First-principles data

Compound & System & Theory & Remark & Result \\
\hline
F at an interstitial site in a-InGaZnO$_{4}$ & avg. over sites & HSE06 & a learned potential made the glass; not checked against measurements; a lower hop is often missed; one hop doesn't show how mobile it is & minimum hopping barrier E$_{b}$ of F in charge state -1 1.08 eV \\
one F atom replacing one O atom in amorphous In-Ga-Zn oxide (In:Ga:Zn atomic ratio 10:1:1) & avg. over sites & HSE06 (relaxed in HSE06) & a learned potential made the glass; not checked against measurements; a lower hop is often missed; one hop doesn't show how mobile it is; the sites that gave a value needn't be typical & minimum hopping barrier E$_{b}$ of F in charge state +1 1.73 eV \\
an O vacancy in amorphous In-Hf-Zn oxide (In:Hf:Zn = 3:1:2) & mean over sites & r²SCAN & a learned potential made the glass; not checked against measurements & minimum one-hop energy barrier for vacancy migration, charge +2 0.53 eV \\
substitutional H on an O site in a-In$_{2}$O$_{3}$ (150-atom supercells) & avg. over sites & HISS & a learned potential made the glass; not checked against measurements; only 5 of 12 sites gave a value; in r2SCAN it would probably ionise first at some sites & lowest activation energy for one-step transfer of H from metal to oxygen forming OH, charge +1 1.35 eV \\
H interstitial in amorphous In-Ga-Sn-O (In:Ga:Sn = 1:1:1) & avg. over sites & HSE06 (relaxed in HSE06) & a learned potential made the glass; not checked against measurements; in r2SCAN it would probably ionise first at some sites & easiest single-hop barrier for hydrogen migration among the metal cations, charge state -1 0.69 eV \\
H_O in a-SnZnO (Sn:Zn = 2:1) & avg. over sites & HSE06 (relaxed in HSE06) & a learned potential made the glass; not checked against measurements & easiest single-hop barrier for hydrogen migration among the metal cations, charge state +1 1.91 eV \\
single O$_{2}$ molecule in an interstitial position in amorphous 1:5 Ga-Zn oxide & mean over sites beside voids & r²SCAN & a learned potential made the glass; not checked against measurements; it may sooner change its charge at most sites; a lower hop is often missed; one hop doesn't show how mobile it is & lowest single-jump migration energy E$_{m}$ of O$_{2}$ (charge 0) 1.59 eV \\
F interstitial in amorphous In-Ga-Zn-O (In:Ga:Zn = 4:1:1) & avg. over sites & HSE06 (relaxed in HSE06) & a learned potential made the glass; not checked against measurements; a lower hop is often missed; one hop doesn't show how mobile it is & minimum hopping barrier E$_{b}$ of F in charge state -1 0.98 eV \\
H interstitial in amorphous In-Ga-Zn-O (In:Ga:Zn = 5:1:6) & mean over 5 sites with 3 In around the hydroxyl's O & HSE06 & a learned potential made the glass; not checked against measurements & E$_{m}$,min for one proton hop to another O, q = +1 0.61 eV \\
an interstitial N2 molecule in amorphous In-Ga-Zn oxide (In:Ga:Zn = 2:1:1) & mean over sites beside voids & r²SCAN & a learned potential made the glass; not checked against measurements; a lower hop is often missed; one hop doesn't show how mobile it is & lowest single-jump migration energy E$_{m}$ of N$_{2}$ (charge 0) 1.83 eV \\
oxygen vacancy (V_O) in amorphous indium antimony oxide with In:Sb = 5:1 & avg. over sites & HSE06 & a learned potential made the glass; not checked against measurements & minimum one-hop energy barrier for vacancy migration, charge +2 0.55 eV \\
interstitial H in amorphous In-Mg oxide (In:Mg = 5:1) & mean over sites & DD-PBE0 & a learned potential made the glass; not checked against measurements; in r2SCAN it would probably ionise first at some sites & easiest single-hop barrier for hydrogen migration among the metal cations, charge state -1 0.69 eV \\
single O$_{2}$ molecule in an interstitial position in amorphous 1:1 Ga-Zn oxide & mean over sites beside voids & r²SCAN & a learned potential made the glass; not checked against measurements; it may sooner change its charge at most sites; a lower hop is often missed; one hop doesn't show how mobile it is & lowest single-jump migration energy E$_{m}$ of O$_{2}$ (charge 0) 1.20 eV \\
an interstitial N2 molecule in amorphous In-Ga-Zn oxide (In:Ga:Zn = 3:1:2) & mean over sites beside voids & HSE06 (relaxed in HSE06) & a learned potential made the glass; not checked against measurements; a lower hop is often missed; one hop doesn't show how mobile it is & lowest single-jump migration energy E$_{m}$ of N$_{2}$ (charge 0) 1.67 eV \\
interstitial H in amorphous In-Ti oxide (In:Ti = 5:1) & mean over 10 sites with 3 In around the hydroxyl's O & HSE06 & a learned potential made the glass; not checked against measurements & E$_{m}$,min for one proton hop to another O, q = +1 0.80 eV \\
one Cl atom replacing one O atom in amorphous In-Ga-Zn oxide (In:Ga:Zn atomic ratio 5:1:3) & avg. over sites & r²SCAN & a learned potential made the glass; not checked against measurements; a lower hop is often missed; one hop doesn't show how mobile it is & minimum hopping barrier E$_{b}$ of Cl in charge state +1 1.26 eV \\
oxygen vacancy (V_O) in amorphous indium niobium oxide with In:Nb = 5:1 & avg. over sites & r²SCAN & a learned potential made the glass; not checked against measurements & minimum one-hop energy barrier for vacancy migration, charge +2 0.56 eV \\